When the (11-20) facet of Zn2SSe (space group No. 160) (5.9-Å-thick slab) is calculated with WC, the EA is 3.76 eV.